DFT results

CuScAsCl [R3m], free-standing 2D crystal, 3-layer-thick film by DFT (r2SCAN) -> DOS near EF (about ±0.2 eV) 0.867 states/eV per atom
CdHgTe2 [P3m1], Ga substituting for Hg, 1 in 9 by DFT (PBEsol) -> unit-cell edge length a 4.614 Å, c 7.461 Å, average of the 4 shortest interatomic distances from the doping site 2.694 Å, change in average atomic volume -0.318 %
K4Br3Cl [Im-3m] by DFT (r2SCAN) -> V/N 30 Å3/atom
TaSiAs (100) [P4/nmm], 3.5 Å thick film by DFT-LDA -> work function 5.0 eV
ordered NbAs0.5P0.5 [Pc] by r2SCAN+D3(BJ)-ATM -> formation energy per atom -1.0 eV per atom
Ga7AlN8 [Cm], Si substituting for N (site 2 of 6), 1 in 24 by r2SCAN+D3(BJ) -> cell spin magnetic moment 1 μ_B, maximum local spin moment 0.169 μ_B
In3NAsSb [P3m1] by SevenNet-0 (machine-learned potential) -> V/N 26 Å3/atom
WMoSe4 [P-6m2], neutral Se vacancy (next to 3 Mo), under -1.2% of biaxial strain in the (0001) plane, 24-atom cell, from the pure elements by PBE+D3(BJ) -> defect formation enthalpy ΔHf 3.0 eV